First-principles data

Compound & Symmetry & System & Functional & Remark & Substitution energy [eV] \\
\hline
zinc-blende ZnS & F$\bar{4}$3m & point defect Br$_{\mathrm{S}}$, 1 in 16 & PET-OMAD-S (machine-learned potential) & - & 1.01 \\
ordered Ge$_{0.5}$Sn$_{0.5}$O$_{2}$ & Cmmm & point defect Bi$_{\mathrm{Ge}}$, 1 in 4 & r²SCAN+D3(BJ)-ATM & - & 3.23 \\
Na3Hg & I4/mmm & Lu substituting for Na (next to 4 Hg and 4 Na), 1 in 24 & SCAN & doubtful: it includes the strain energy of another functional's geometry & 0.19 \\
Nb6SnPb & Pm-3 & In substituting for Sn, 1 in 4 & PET-MAD-S 1.6 (machine-learned potential) & - & 0.61 \\
NiIn$_{2}$ & I4/mcm & point defect Pt$_{\mathrm{Ni}}$, 1 in 8 & DFT (PBEsol) & - & -0.76 \\
PtCuAl$_{4}$ & I422 & point defect Sn$_{\mathrm{Al}}$, 1 in 16 & DFT (LDA) & - & 0.52 \\
ordered Si$_{1.5}$Ge$_{0.5}$C & I$\bar{4}$m2 & point defect N$_{\mathrm{C}}$, 1 in 10 & DFT (r2SCAN) & - & 0.20 \\
ordered CdS$_{0.5}$Se$_{0.5}$ & P3m1 & point defect P$_{\mathrm{S}}$, 1 in 9 & DFT (PBE) & - & 2.17 \\
Ti$_{4}$C$_{3}$N & Pm$\bar{3}$m & point defect F$_{\mathrm{N}}$, 1 in 4 & SevenNet-l3i5 (machine-learned potential) & - & -1.47 \\
SrRuO$_{3}$ & Imma & point defect N$_{\mathrm{O}}$ (5-fold site), 1 in 18 & r²SCAN+D3(BJ)-ATM & doubtful: it includes the strain energy of another functional's geometry & 2.67 \\
trirutile MgTa$_{2}$O$_{6}$ & - & point defect Hf$_{\mathrm{Ta}}$, 1 in 8 & DFT (r2SCAN) & doubtful: it includes the strain energy of another functional's geometry & 0.63 \\
ordered ZnSe$_{0.5}$Te$_{0.5}$ & P3m1 & point defect Ag$_{\mathrm{Zn}}$ (next to 3 Se and 1 Te), 1 in 18 & PET-OMAD-S (machine-learned potential) & - & 1.08 \\
TaMoCuAl$_{5}$ & P4/mmm & point defect Sn$_{\mathrm{Al}}$ (next to 6 Al, 2 Cu, 2 Mo and 2 Ta), 1 in 20 & PET-OMAD-S (machine-learned potential) & - & 0.58 \\
BaPt$_{2}$S$_{3}$ & P4$_{1}$2$_{1}$2 & point defect Y$_{\mathrm{Ba}}$, 1 in 4 & DFT (PBEsol) & doubtful: it includes the strain energy of another functional's geometry & 1.95 \\
Tl3SbS3 & R3m & P substituting for S, 1 in 12 & r²SCAN+rVV10 & doubtful: it includes the strain energy of another functional's geometry & 2.28 \\
TaSSe & - & P substituting for S in a sheet, 1 in 12 & DFT (PBEsol) & - & 1.42 \\
BiSb$_{3}$S$_{2}$Te$_{4}$ & Cm & point defect Pb$_{\mathrm{Sb}}$ (site 3 of 3), 1 in 9 & PBE+D3(BJ) & doubtful & -0.63 \\
CSi$_{7}$ & R3 & point defect Sb$_{\mathrm{Si}}$ (site 2 of 3), 1 in 28 & DFT (PBEsol) & - & 1.67 \\
Si2N2O & Cmc21 & Ga substituting for Si, 1 in 12 & BLYP & doubtful: it includes the strain energy of another functional's geometry & 3.90 \\
ordered Ga$_{0.5}$Al$_{0.5}$As & P$\bar{4}$m2 & point defect Si$_{\mathrm{Al}}$, under +2% of biaxial strain in the (001) plane, 1 in 8 & DFT (r2SCAN) & doubtful: it includes the strain energy of another functional's geometry & 2.25 \\
Hg2STe & R3m & Cu substituting for Hg (next to 1 S and 3 Te), 1 in 14 & SevenNet-l3i5 (machine-learned potential) & - & -0.22 \\
Na$_{2}$CuTiS$_{4}$ & P$\bar{6}$m2 & vanadium-for-titanium substitution, 1 in 4 & DFT (PBEsol) & - & 0.97 \\
Cu$_{2}$ZnGeSe$_{4}$ & I$\bar{4}$ & point defect Al$_{\mathrm{Zn}}$, 1 in 4 & DFT (LDA) & - & -0.01 \\
MgLu$_{2}$S$_{4}$ & I4$_{1}$/amd & point defect Cd$_{\mathrm{Mg}}$, 1 in 4 & RPBE & - & 1.49 \\